DFT results

We ran LDA on Al4GaN3O3 [Pmm2] and found that its enthalpy of mixing ΔH_mix from the Pmm2 end members Al5N3O3 and Ga5N3O3 is -40.47 meV/atom.